{"compound": "amorphous In-Ga-Zn oxide (In:Ga:Zn = 1:4:1)", "system": "Ga atom (neighbours O at 1.78, 1.86 and 1.89 Å; H at 1.53 Å; nearest metal Zn at 3.21 Å; 1.53 Å from the defect) at an O vacancy holding one H (charge -1; as H on metal; the missing O was bonded to 3 Ga; nearest metals Ga at 1.6 Å, Ga at 1.7 Å, Ga at 2.1 Å, Ga at 3.4 Å and Ga at 3.5 Å)", "method": "DFT (r2SCAN)", "remark": "such values missed their lab check; a learned potential made the glass; metals trap two of the electrons, and in HSE06 such forms are almost never as stable as charge +1", "quadrupole coupling C_Q of ⁷¹Ga [MHz]": -28.2, "field-gradient asymmetry η": 0.68}
{"compound": "amorphous indium-gallium oxide (1:5 In:Ga)", "system": "Ga atom (bonded to 4 O; 2.57 Å from the defect) at interstitial H (charge -1; as a hydroxyl; nearest metals Ga at 2.5 Å, Ga at 2.6 Å, Ga at 2.8 Å, Ga at 3.0 Å and Ga at 3.2 Å)", "method": "HSE06 on r2SCAN geometries", "remark": "such values missed their lab check; a learned potential made the glass; metals trap two of the electrons, and in HSE06 such forms are almost never as stable as charge +1; includes a lasting rearrangement of the glass", "quadrupole coupling C_Q of ⁷¹Ga [MHz]": 24.8}
{"compound": "amorphous In-Ga-Zn oxide (In:Ga:Zn = 2:1:2)", "system": "Ga atom (bonded to 4 O; 3.21 Å from the defect) at an O vacancy holding two H (charge +2; as one H on metal and a hydroxyl; the missing O was bonded to 1 In, 1 Ga and 1 Zn; nearest metals Ga at 1.7 Å, In at 2.3 Å, Zn at 2.4 Å, In at 3.3 Å and Zn at 3.4 Å)", "method": "LAK on r2SCAN geometries", "remark": "such values missed their lab check; a learned potential made the glass", "quadrupole coupling C_Q of ⁷¹Ga [MHz]": -14.1}
{"compound": "amorphous Ga-Zn oxide (Ga:Zn = 5:1)", "system": "Ga atom (bonded to 4 O; 3.26 Å from the defect) at interstitial H (charge +1; as a hydroxyl; nearest metals Ga at 2.3 Å, Ga at 2.3 Å, Ga at 2.5 Å, Ga at 3.3 Å and Ga at 3.3 Å)", "method": "LAK on r2SCAN geometries", "remark": "such values missed their lab check; a learned potential made the glass", "quadrupole coupling C_Q of ⁷¹Ga [MHz]": -16.1}
{"compound": "amorphous multicomponent oxide with In, Ga and Zn cations in a mole ratio of 2:3:1", "system": "Ga atom (bonded to 4 O; 3.36 Å from the defect) at an O vacancy (charge +2; the missing O was bonded to 1 In and 2 Ga; nearest metals Ga at 2.4 Å, In at 2.5 Å, Ga at 3.4 Å, In at 3.4 Å and Ga at 3.4 Å)", "method": "DFT (r2SCAN)", "remark": "such values missed their lab check; a learned potential made the glass; includes a lasting rearrangement of the glass", "quadrupole coupling C_Q of ⁷¹Ga [MHz]": 15.8, "field-gradient asymmetry η": 0.08}
{"compound": "amorphous Ga-Zn oxide (Ga:Zn = 1:5)", "system": "Ga atom (bonded to 4 O; 3.54 Å from the defect) at an O vacancy (charge +2; the missing O was bonded to 4 Zn; nearest metals Zn at 2.0 Å, Zn at 2.2 Å, Zn at 2.6 Å, Zn at 2.9 Å and Zn at 3.3 Å)", "method": "HSE06 on r2SCAN geometries", "remark": "such values missed their lab check; a learned potential made the glass", "quadrupole coupling C_Q of ⁷¹Ga [MHz]": -15.9}
{"compound": "amorphous indium-gallium oxide (2:1 In:Ga)", "system": "Ga atom (bonded to 5 O; 3.35 Å from the defect) at an O vacancy (charge +2; the missing O was bonded to 4 In; nearest metals In at 2.1 Å, In at 2.2 Å, In at 2.4 Å, In at 2.7 Å and In at 3.2 Å)", "method": "DFT (r2SCAN)", "remark": "such values missed their lab check; a learned potential made the glass", "quadrupole coupling C_Q of ⁷¹Ga [MHz]": -25.7, "field-gradient asymmetry η": 0.48}
{"compound": "amorphous multicomponent oxide with In, Ga and Zn cations in a mole ratio of 1:3:6", "system": "Ga atom (bonded to 4 O; 3.34 Å from the defect) at an O vacancy (charge +2; the missing O was bonded to 1 In and 3 Zn; nearest metals Zn at 2.0 Å, Zn at 2.0 Å, In at 2.4 Å, Zn at 2.5 Å and Zn at 2.9 Å)", "method": "LAK on r2SCAN geometries", "remark": "such values missed their lab check; a learned potential made the glass", "quadrupole coupling C_Q of ⁷¹Ga [MHz]": -16.2}
{"compound": "amorphous gallium-zinc oxide (2:1 Ga:Zn)", "system": "Ga atom (bonded to 5 O; 3.63 Å from the defect) at an O vacancy (charge 0; the missing O was bonded to 2 Ga and 1 Zn; nearest metals Ga at 1.4 Å, Ga at 1.6 Å, Zn at 2.4 Å, Ga at 3.1 Å and Ga at 3.3 Å)", "method": "DFT (r2SCAN)", "remark": "such values missed their lab check; a learned potential made the glass", "quadrupole coupling C_Q of ⁷¹Ga [MHz]": 11.5, "field-gradient asymmetry η": 0.86}
{"compound": "amorphous indium-gallium oxide (1:2 In:Ga)", "system": "Ga atom (with a share of the trapped electrons; neighbours O at 1.85, 1.93 and 2.02 Å; nearest metal Ga at 2.47 Å; 1.75 Å from the defect) at an O vacancy holding one H (charge -1; as H on metal; the missing O was bonded to 2 Ga; nearest metals Ga at 1.4 Å, Ga at 1.7 Å, Ga at 2.6 Å, In at 2.9 Å and In at 3.5 Å)", "method": "HSE06 on r2SCAN geometries", "remark": "such values missed their lab check; a learned potential made the glass; metals trap two of the electrons, and in HSE06 such forms are almost never as stable as charge +1; the sign means little, as η is near 1", "quadrupole coupling C_Q of ⁷¹Ga [MHz]": -30.8, "field-gradient asymmetry η": 0.92}
{"compound": "amorphous Ga-Zn oxide (Ga:Zn = 1:1)", "system": "Ga atom (bonded to 4 O at 1.82 to 1.88 Å) (the lower in coupling of 2 such), defect-free, quenched sample 7", "method": "r2SCAN with semicore states", "remark": "such values missed their lab check; a learned potential made the glass", "quadrupole coupling C_Q of ⁷¹Ga [MHz]": -15.4}
{"compound": "Ga₂O₃ in the amorphous state", "system": "Ga atom (bonded to 4 O; 3.38 Å from the defect) at interstitial H (charge -1; as a hydroxyl; nearest metals Ga at 2.3 Å, Ga at 2.3 Å, Ga at 2.4 Å, Ga at 2.5 Å and Ga at 2.9 Å)", "method": "DFT (r2SCAN)", "remark": "such values missed their lab check; a learned potential made the glass; metals trap two of the electrons; includes a lasting rearrangement of the glass", "quadrupole coupling C_Q of ⁷¹Ga [MHz]": -17.1, "field-gradient asymmetry η": 0.60}
{"compound": "amorphous multicomponent oxide with In, Ga and Zn cations in a mole ratio of 1:3:2", "system": "Ga atom (bonded to 5 O; 3.63 Å from the defect) at interstitial H (charge -1; as a hydroxyl; nearest metals Ga at 2.3 Å, Zn at 2.5 Å, Zn at 3.0 Å, In at 3.2 Å and Zn at 3.4 Å)", "method": "LAK on r2SCAN geometries", "remark": "such values missed their lab check; a learned potential made the glass; metals trap two of the electrons, and in HSE06 such forms are almost never as stable as charge +1", "quadrupole coupling C_Q of ⁷¹Ga [MHz]": -20.3}
{"compound": "amorphous multicomponent oxide with In, Ga and Zn cations in a mole ratio of 3:2:1", "system": "Ga atom (bonded to 5 O at 1.82 to 2.07 Å), pristine, quenched model 8", "method": "r2SCAN with semicore states", "remark": "such values missed their lab check; a learned potential made the glass", "quadrupole coupling C_Q of ⁷¹Ga [MHz]": -18.8}
{"compound": "amorphous multicomponent oxide with In, Ga and Zn cations in a mole ratio of 3:1:1", "system": "Ga atom (bonded to 4 O; 3.51 Å from the defect) at interstitial H (charge -1; as a hydroxyl; nearest metals Zn at 2.3 Å, In at 2.4 Å, In at 2.5 Å, In at 3.0 Å and In at 3.2 Å)", "method": "HSE06 on r2SCAN geometries", "remark": "such values missed their lab check; a learned potential made the glass; it may ionize in a larger cell; metals trap two of the electrons, and in HSE06 such forms are almost never as stable as charge +1", "quadrupole coupling C_Q of ⁷¹Ga [MHz]": 27.3}
{"compound": "amorphous gallium-zinc oxide (1:2 Ga:Zn)", "system": "Ga atom (bonded to 4 O at 1.83 to 1.88 Å), pristine, quenched model 3", "method": "r2SCAN with semicore states", "remark": "such values missed their lab check; a learned potential made the glass", "quadrupole coupling C_Q of ⁷¹Ga [MHz]": 19.1}
{"compound": "amorphous multicomponent oxide with In, Ga and Zn cations in a mole ratio of 5:1:6", "system": "Ga atom (neighbours O at 1.82, 1.87 and 1.92 Å; H at 1.62 Å; nearest metal In at 2.96 Å; 1.62 Å from the defect) at an O vacancy holding one H (charge +1; as H on metal; the missing O was bonded to 3 In and 1 Ga; nearest metals Ga at 1.7 Å, In at 2.4 Å, In at 2.4 Å, In at 2.8 Å and Zn at 3.5 Å)", "method": "DFT (r2SCAN)", "remark": "such values missed their lab check; a learned potential made the glass", "quadrupole coupling C_Q of ⁷¹Ga [MHz]": 18.1, "field-gradient asymmetry η": 0.76}
{"compound": "amorphous In-Ga oxide (In:Ga = 1:1)", "system": "Ga atom (bonded to 4 O; 3.96 Å from the defect) at two interstitial H from a split H2 (charge 0; as one H on metal and a hydroxyl; the metals nearest to either H are In at 1.8 Å, Ga at 2.3 Å, In at 2.7 Å, In at 2.7 Å and In at 2.8 Å)", "method": "LAK on r2SCAN geometries", "remark": "such values missed their lab check; a learned potential made the glass", "quadrupole coupling C_Q of ⁷¹Ga [MHz]": 13.5}
{"compound": "amorphous multicomponent oxide with In, Ga and Zn cations in a mole ratio of 1:2:1", "system": "Ga atom (bonded to 4 O at 1.82 to 1.93 Å) (the lower in coupling of 2 such), pristine, quenched model 7", "method": "LAK on r2SCAN geometries", "remark": "such values missed their lab check; a learned potential made the glass", "quadrupole coupling C_Q of ⁷¹Ga [MHz]": -11.0}